At the r2SCAN+rVV10 level, orthorhombic Pca2_1 HfO2 with Gd and Sc on 6.25% and 6.25% of the cation sites and compensating V_O on 3.12% of the O sites (zero stress, one Hf28Gd2Sc2O62 special quasirandom structure (SQS)) shows a CN_eff(Gd) of 6.6, an average bond length lav of Gd of 2.308 Å, a CN_eff(Hf) of 6.6, an average bond length lav of Hf of 2.125 Å, a CN_eff(Sc) of 6.2 and an average bond length lav of Sc of 2.122 Å.
At the r2SCAN+rVV10 level, Gd,Ce-codoped m-Hf0.5Zr0.5O2 (P21/c), 12.5% Gd and 6.25% Ce per cation site, compensating V_O on 3.12% of O sites (zero stress, one Hf13Zr13Gd4Ce2O62 special quasirandom structure (SQS)) shows a CN_eff(Gd) of 6.7, an average bond length lav of Gd of 2.307 Å, a CN_eff(Hf) of 6.4, an average bond length lav of Hf of 2.119 Å, a CN_eff(Zr) of 6.5 and an average bond length lav of Zr of 2.138 Å.
According to r2SCAN+rVV10, polar orthorhombic (Pca21) HfO2 with Gd on 6.25% of the cation sites, Si on 3.12% of the cation sites and compensating vacancies on 1.56% of the O sites (stress-free, one quasi-random Hf29Gd2SiO63 cell) has a CN_eff(Gd) of 6.7, an average bond length lav of Gd of 2.288 Å, a CN_eff(Hf) of 6.6, an average bond length lav of Hf of 2.125 Å, a CN_eff(Si) of 4.0 and an average bond length lav of Si of 1.678 Å.
According to r2SCAN+rVV10, Hf0.5Zr0.5O2:Gd,Ge (antipolar Pbca, Gd = 6.25% of cations, Ge = 3.12% of cations, compensating V_O = 1.56% of O sites) (zero stress, one Zr15Hf14Gd2GeO63 special quasirandom structure (SQS)) has a CN_eff(Gd) of 6.8, an average bond length lav of Gd of 2.298 Å, a CN_eff(Hf) of 6.6, an average bond length lav of Hf of 2.126 Å, a CN_eff(Zr) of 6.7 and an average bond length lav of Zr of 2.144 Å.
At the r2SCAN+rVV10 level, tetragonal (P42/nmc) HfO2 with Gd on 6.25% of the cation sites, Ce on 3.12% of the cation sites and compensating vacancies on 1.56% of the O sites (stress-free, one quasi-random Hf29Gd2CeO63 cell) (remark: the tetragonal cell is distorted, and is tetragonal only on average) shows a CN_eff(Gd) of 7.8, an average bond length lav of Gd of 2.351 Å, a CN_eff(Hf) of 6.6, an average bond length lav of Hf of 2.133 Å, a CN_eff(Ce) of 7.8 and an average bond length lav of Ce of 2.321 Å.
At the r2SCAN+rVV10 level, polar orthorhombic (Pca21) ZrO2 with Gd on 12.5% of the cation sites and compensating vacancies on 3.12% of the O sites (stress-free, one quasi-random Zr28Gd4O62 cell) (remark: a more distorted form of the stress-free polar phase is lower) shows a CN_eff(Gd) of 6.9, an average bond length lav of Gd of 2.330 Å, a CN_eff(Zr) of 6.5, an average bond length lav of Zr of 2.137 Å, a CN_eff(O) of 3.3 and an average bond length lav of O of 2.150 Å.
According to r2SCAN+rVV10, the nonpolar orthorhombic Pbcn polymorph of HfO2 at cation fractions of 6.25% Gd and 6.25% Nb (zero stress, one Hf28Gd2Nb2O64 special quasirandom structure (SQS)) has a CN_eff(Gd) of 5.8, an average bond length lav of Gd of 2.257 Å, a CN_eff(Hf) of 5.8, an average bond length lav of Hf of 2.080 Å, a CN_eff(Nb) of 5.5 and an average bond length lav of Nb of 1.982 Å.
According to r2SCAN+rVV10, polar orthorhombic (Pca21) HfO2 with Gd on 6.25% of the cation sites, Ti on 3.12% of the cation sites and compensating vacancies on 1.56% of the O sites (stress-free, one quasi-random Hf29Gd2TiO63 cell) has a CN_eff(Gd) of 6.8, an average bond length lav of Gd of 2.299 Å, a CN_eff(Hf) of 6.7, an average bond length lav of Hf of 2.129 Å, a CN_eff(Ti) of 5.6 and an average bond length lav of Ti of 1.987 Å.
According to r2SCAN+rVV10, gadolinium-doped tetragonal ZrO2 (space group P42/nmc) with Gd on 6.25% of its cation sites and compensating vacancies on 1.56% of its O sites (lattice-matched to the polar phase's (001) plane under +3% biaxial strain, own minimum-energy orientation, cation disorder from a single Zr30Gd2O63 SQS) (remark: the tetragonal cell is distorted, and is tetragonal only on average) has a CN_eff(Gd) of 7.5, an average bond length lav of Gd of 2.373 Å, a CN_eff(Zr) of 6.0, an average bond length lav of Zr of 2.131 Å, a CN_eff(O) of 3.1 and an average bond length lav of O of 2.141 Å.
According to r2SCAN+rVV10, antipolar orthorhombic (Pbca) ZrO2 with Gd on 6.25% of the cation sites, Ge on 3.12% of the cation sites and compensating vacancies on 1.56% of the O sites (stress-free, one quasi-random Zr29Gd2GeO63 cell) has a CN_eff(Gd) of 6.8, an average bond length lav of Gd of 2.302 Å, a CN_eff(Zr) of 6.6, an average bond length lav of Zr of 2.143 Å, a CN_eff(Ge) of 5.7 and an average bond length lav of Ge of 1.921 Å.
At the r2SCAN+rVV10 level, gadolinium-doped tetragonal Hf0.5Zr0.5O2 (space group P42/nmc) with Gd on 6.25% of its cation sites and compensating vacancies on 1.56% of its O sites (zero stress, one Hf15Zr15Gd2O63 special quasirandom structure (SQS)) shows a CN_eff(Gd) of 7.8, an average bond length lav of Gd of 2.352 Å, a CN_eff(Hf) of 6.4, an average bond length lav of Hf of 2.124 Å, a CN_eff(Zr) of 6.9 and an average bond length lav of Zr of 2.163 Å.
At the r2SCAN+rVV10 level, tetragonal ZrO2 (P42/nmc) whose cation sites are 12.5% Gd and 6.25% Ge and whose O sites are 3.12% vacant for charge compensation (zero stress, one Zr26Gd4Ge2O62 special quasirandom structure (SQS)) shows a CN_eff(Gd) of 7.6, an average bond length lav of Gd of 2.345 Å, a CN_eff(Zr) of 6.6, an average bond length lav of Zr of 2.148 Å, a CN_eff(Ge) of 4.0 and an average bond length lav of Ge of 1.785 Å.
At the r2SCAN+rVV10 level, orthorhombic Pca2_1 Hf0.5Zr0.5O2 with Gd and Sc on 6.25% and 6.25% of the cation sites and compensating V_O on 3.12% of the O sites (zero stress, one Hf14Zr14Gd2Sc2O62 special quasirandom structure (SQS)) (remark: the polar phase is strongly distorted) shows a CN_eff(Gd) of 7.5, an average bond length lav of Gd of 2.353 Å, a CN_eff(Hf) of 6.6, an average bond length lav of Hf of 2.128 Å, a CN_eff(Zr) of 6.5 and an average bond length lav of Zr of 2.138 Å.
At the r2SCAN+rVV10 level, anatase TiO2:Gd (2 Gd replacing Ti, 1 O vacancy, 8-formula-unit cell) (space group P1, fully optimized lattice, most stable atomic arrangement found) (remark: not checked against measurements; the anatase cell is probably only metastable; the anatase cell is partly reconstructed) shows a CN_eff(Gd) of 7.3, a Δr_max(Gd) from the ideal site of 1.15 Å and a Δr_max(O) from the ideal site of 1.51 Å.
At the r2SCAN+rVV10 level, antipolar orthorhombic (Pbca) Hf0.5Zr0.5O2 with Gd on 6.25% of the cation sites, Ti on 3.12% of the cation sites and compensating vacancies on 1.56% of the O sites (stress-free, one quasi-random Zr15Hf14Gd2TiO63 cell) shows a CN_eff(Gd) of 6.8, an average bond length lav of Gd of 2.298 Å, a CN_eff(Hf) of 6.6, an average bond length lav of Hf of 2.128 Å, a CN_eff(Zr) of 6.7 and an average bond length lav of Zr of 2.145 Å.
At the r2SCAN+rVV10 level, monoclinic (P21/c) Hf0.5Zr0.5O2 with Gd on 6.25% of the cation sites and compensating vacancies on 1.56% of the O sites (clamped to the polar phase's (001) plane at +3% biaxial strain, in its own lowest orientation, one quasi-random Hf15Zr15Gd2O63 cell) shows a CN_eff(Gd) of 6.7, an average bond length lav of Gd of 2.304 Å, a CN_eff(Hf) of 6.5, an average bond length lav of Hf of 2.128 Å, a CN_eff(Zr) of 6.5 and an average bond length lav of Zr of 2.143 Å.
At the r2SCAN+rVV10 level, Gd,Ti-codoped m-HfO2 (P21/c), 12.5% Gd and 6.25% Ti per cation site, compensating V_O on 3.12% of O sites (zero stress, one Hf26Gd4Ti2O62 special quasirandom structure (SQS)) shows a CN_eff(Gd) of 6.4, an average bond length lav of Gd of 2.283 Å, a CN_eff(Hf) of 6.5, an average bond length lav of Hf of 2.123 Å, a CN_eff(Ti) of 5.3 and an average bond length lav of Ti of 1.957 Å.